First-principles data

As2Se3 (C2/m), +2% biaxial strain in the (100) plane
functional: PET-OMat-S+D3(BJ) (machine-learned potential)
wavenumber of the lowest-lying optical phonon at the Brillouin zone centre (negative if imaginary): 55.73 1/cm

cubic CoAs2 (cobalt diarsenide) (Pa-3, no. 205)
functional: DFT (PBE)
density of states within about 0.4 eV of the Fermi energy: 0.856 states/eV per atom
energy difference ΔE with respect to the P21/c phase: 183.2 meV per atom

monoclinic CdN4 (C2/m, no. 12)
functional: DFT-LDA
theoretical energy band gap: 0.0 eV

Ge3Si3Sb8 (Pm)
functional: DFT (PBEsol)
volume: 32 Å³/atom